* monoclinic hafnia (space group P2₁/c, No. 14), selenium incorporated on the oxygen sublattice, O site with Hf coordination number 3 and average bond distance 2.08 Å, supercell moment 0 μB for charge +2, 1 μB for charge +1: DD-r2SCAN (remark: it has rearranged away from the named sites; a lower electronic state was found; one charge is never the lowest (negative U); the host also self-traps holes; such barriers missed their lab check, and real ones can be far lower) classical thermal barrier for hole capture from the 1D configuration-coordinate model, starting charge state +1 0.17 eV, Marcus activation energy for hole capture by the defect in charge state +1 0.07 eV